First-principles data

r2SCAN+rVV10 gives Mg2SnSb2 [P-3m1] a magnetic moment per atom of 0.0 μB/atom.
rev-vdW-DF2 predicts that AlSbTe [Pnma] has a magnetic moment per atom of 0.0 μB/atom.
DFT (r2SCAN) predicts that Fe3Te [P4/nmm] has a magnetic moment per atom of 1.6 μB/atom.
DFT (r2SCAN) gives MgAu$_{2}$O$_{4}$ (magnesium gold oxide) [I4$_{1}$/amd, tetragonal] a magnetic moment per atom of 0.0 μB/atom.
DFT (PBEsol) gives TiNiSb2 [P-3m1] a magnetic moment per atom of 0.0 μB/atom.
DFT (r2SCAN) gives Zn$_{2}$Mg$_{4}$TlLiO$_{8}$ [I4/mmm, tetragonal] a magnetic moment per atom of 0.0 μB/atom.
DFT (r2SCAN) predicts that BiNa$_{2}$SbSe$_{4}$ [Cm, monoclinic] has a magnetic moment per atom of 0.0 μB/atom.
r2SCANh gives MgWO$_{4}$ (magnesium wolframate) [C2, monoclinic] a magnetic moment per atom of 0.0 μB/atom.